Simulation summary

Task: estimate the harmonic transition-state theory on optB88-vdW//rev-vdW-DF2 result for the elementary step O$_{3}$* + * → O$_{2}$* + O* on Ru(10$\bar{1}$1) (remark: the same calculation in rev-vdW-DF2 missed its lab check on barriers; it probably has a faster way to split; no saddle, as the path falls straight to the products; a reactant or product has no intact minimum).
Answer: log10 of the reverse rate constant in s⁻¹ at 300 °C, per site at unit coverages -10.5

Q: What does harmonic transition-state theory on optB88-vdW//rev-vdW-DF2 give for SiH$_{2}$N(CH$_{3}$)$_{2}$* → N(CH$_{3}$)$_{2}$* + SiH$_{2}$* on the Si-terminated (10$\bar{1}$1) surface of hexagonal MoSi$_{2}$ (remark: the same calculation in rev-vdW-DF2 missed its lab check on barriers; further bonds break past the saddle)?
A: The log10 of the reverse rate constant in s⁻¹ at 300 °C, per site at unit coverages is 9.2.